Calculated properties

NaBiS₂ (112̄0) [R3̄m, #166], t_film = 12.0 Å / MACE-MPA-0 (machine-learned potential) / γ_surf 0.40 J/m2